Simulation summary

| Crystal | Symmetry | System | Functional | Remark | Result |
|---|---|---|---|---|---|
| CsF2 | I4/mmm | K substituting for Cs, 20% K | BEEF-vdW | - | density of states within about 0.4 eV of the Fermi level 0.879 states/eV per atom |
| Ba$_2$GeTe$_5$ | Cm, No. 8 | neutral Te-site vacancy ($\mathrm{V_{Te}}$) (site 3 of 4), 32-site supercell | DFT (r2SCAN) | - | density of states within about 0.4 eV of the Fermi level 0.112 states/eV per atom |
| ZrCo$_2$Si$_2$ | I4/mmm, No. 139 | Al at the Co position ($\mathrm{Al_{Co}}$), 1-in-10 replacement | DFT-PBEsol | - | density of states within about 0.4 eV of the Fermi level 0.567 states/eV per atom |
| Ga$_2$InRuSc$_4$ | R-3m, No. 166 | - | DFT-PBEsol | - | density of states within about 0.4 eV of the Fermi level 0.454 states/eV per atom |
| CuAu$_3$ | Cmmm, No. 65 | - | HISS | - | density of states within about 0.4 eV of the Fermi level 0.214 states/eV per atom |
| Sr2AuAl | R3m | neutral Sr vacancy (site 2 of 2), 52-atom cell | DFT (LDA) | - | density of states within about 0.4 eV of the Fermi level 0.757 states/eV per atom |
| Cu$_3$LaP$_2$ | C2/m, No. 12 | - | DFT-PBEsol | - | density of states within about 0.4 eV of the Fermi level 0.252 states/eV per atom; shear modulus (Hill average) 44.70 GPa; Young's modulus (Hill average) 116.7 GPa; Poisson's ratio (Hill average) 0.306; longitudinal speed of sound in a polycrystal 4.811 km/s; transverse speed of sound in a polycrystal 2.545 km/s |
| Al$_3$NiPt$_2$ | P-4m2, No. 115 | - | DFT (LDA) | - | density of states within about 0.4 eV of the Fermi level 0.505 states/eV per atom |
| Mo$_3$V$_4$Ti | P4/mmm, No. 123 | neutral Ti-on-vanadium antisite ($\mathrm{Ti_{V}}$), 32-site supercell | DFT-PBEsol | - | density of states within about 0.4 eV of the Fermi level 1.250 states/eV per atom |
| NbRu2Al | Fm-3m | Si substituting for Al, 1 in 8 | DFT (r2SCAN) | - | density of states within about 0.4 eV of the Fermi level 0.292 states/eV per atom |
| Zn$_2$Cu$_5$Au | Pbam, No. 55 | Pt at the Au position ($\mathrm{Pt_{Au}}$), 1-in-4 replacement | DFT (r2SCAN) | - | density of states within about 0.4 eV of the Fermi level 0.277 states/eV per atom |
| AlInZr$_2$ | P4/mmm, No. 123 | - | DFT (LDA) | - | density of states within about 0.4 eV of the Fermi level 0.678 states/eV per atom |
| MoTaC$_2$ | P-6, No. 174 | - | DFT-PBEsol | - | density of states within about 0.4 eV of the Fermi level 0.314 states/eV per atom |
| Zr2MoSi2 | P4/mbm | - | OFR2 | - | density of states within about 0.4 eV of the Fermi level 0.399 states/eV per atom |
| SnHf$_2$Sb$_3$ | P-4m2, No. 115 | - | BLYP | - | density of states within about 0.4 eV of the Fermi level 0.358 states/eV per atom |
| CrMoAs$_3$P | Cm, No. 8 | - | DFT-PBEsol | - | density of states within about 0.4 eV of the Fermi level 0.420 states/eV per atom; energy of mixing from MoCrAs4 and MoCrP4 in the Cm structure -3.426 meV/atom |
| Nb$_7$TaC$_4$ | Cm, No. 8 | closely spaced impurity pair | hybrid DFT (HSE06) | - | density of states within about 0.4 eV of the Fermi level 0.216 states/eV per atom |
| GaInHf$_4$ | P4/mcc, No. 124 | neutral Hf-on-Ga antisite ($\mathrm{Hf_{Ga}}$), 24-site supercell | DFT-PBEsol | - | density of states within about 0.4 eV of the Fermi level 0.835 states/eV per atom |
| SnMo$_4$V | Cmmm, No. 65 | - | mBEEF | - | density of states within about 0.4 eV of the Fermi level 0.869 states/eV per atom |
| BiAuPd$_4$Mg$_2$ | R-3m, No. 166 | neutral Mg-on-Bi antisite ($\mathrm{Mg_{Bi}}$), 32-site supercell | hybrid DFT (HSE06) | - | density of states within about 0.4 eV of the Fermi level 0.318 states/eV per atom |
| Ga$_3$AlLi$_2$Sc$_4$ | Amm2, No. 38 | - | hybrid DFT (HSE06) | - | density of states within about 0.4 eV of the Fermi level 0.560 states/eV per atom; energy of mixing from Sc2LiGa2 and Sc2LiAl2 in the P4/mbm structure 0.470 meV/atom |
| Rh$_8$CaSr$_3$ | Cm, No. 8 | neutral Sr-site vacancy ($\mathrm{V_{Sr}}$) (next to 3 Ca, 12 Rh and 1 Sr), 36-site supercell | HSE12s | doubtful: the average over energy may be far from the value at the Fermi level itself, and can even change the other way | density of states within about 0.4 eV of the Fermi level 0.545 states/eV per atom |
| Au$_3$Sb$_2$ | P2$_1$/c, No. 14 | Cd at the Au position ($\mathrm{Cd_{Au}}$) (6-fold site), 1-in-18 replacement | DFT-PBEsol | - | density of states within about 0.4 eV of the Fermi level 0.345 states/eV per atom |
| Sc$_4$GeAsTe$_2$ | P2/m, No. 10 | - | DFT (LDA) | - | density of states within about 0.4 eV of the Fermi level 0.364 states/eV per atom |
| PdCr$_3$N | R-3m, No. 166 | Cu at the Pd position ($\mathrm{Cu_{Pd}}$), 1-in-7 replacement | DFT-PBEsol | - | density of states within about 0.4 eV of the Fermi level 1.263 states/eV per atom; spin polarisation near the Fermi level -0.07 %; net spin moment of the cell 0.117 μB |
| Zn$_2$Zr$_3$Sc$_2$ | R3m, No. 160 | Mg at the Zn position ($\mathrm{Mg_{Zn}}$) (next to 4 Sc, 3 Zn and 4 Zr), 1-in-8 replacement | optB88-vdW | doubtful: the average over energy may be far from the value at the Fermi level itself, and can even change the other way | density of states within about 0.4 eV of the Fermi level 0.811 states/eV per atom |
| TaNi3 | Pm-3n | neutral Ni vacancy, 32-atom cell | optPBE-vdW | - | density of states within about 0.4 eV of the Fermi level 0.822 states/eV per atom |
| Bi$_2$Pd$_9$Pt | P4/mmm, No. 123 | Zn at the Pd position ($\mathrm{Zn_{Pd}}$) (site 2 of 4), 1-in-18 replacement | DFT-PBEsol | - | density of states within about 0.4 eV of the Fermi level 0.805 states/eV per atom |
| Ni5Si2 | Cccm | - | DFT (r2SCAN) | - | density of states within about 0.4 eV of the Fermi level 0.575 states/eV per atom |
| NaCl-type uranium antimonide | - | neutral U-on-Sb antisite ($\mathrm{U_{Sb}}$), 32-site supercell | optPBE-vdW | - | density of states within about 0.4 eV of the Fermi level 2.777 states/eV per atom; spin polarisation near the Fermi level 71.48 %; net spin moment of the cell 33.8 μB; largest spin moment on one atom 2.358 μB |
| RuNb$_2$ | P-3m1, No. 164 | - | DFT (LDA) | - | density of states within about 0.4 eV of the Fermi level 0.654 states/eV per atom |
| Hf$_3$Te$_2$ | I4/mmm, No. 139 | S at the Te position ($\mathrm{S_{Te}}$), 25% S doping | HSE06+D3(BJ) | - | density of states within about 0.4 eV of the Fermi level 0.323 states/eV per atom |